formula, case, method, remark, min E_seg vs. interstitial solute in bulk Al (E_seg < 0: segregation favored) [eV]
C at the coincidence interface of Al(111) with Al2-terminated α-Al2O3(0001), "areal solute density 1/0.83 nm⁻², commensurate 3:1 surface cells, θ = 30°, ε(Al₂O₃) = 2.8%, 2.8%", DFT-PBEsol, "not checked against measurements; an idealized interface, with no sites tried inside the Al2O3; the interface's composition is only metastable; a lower, rearranged form isn't counted", -0.46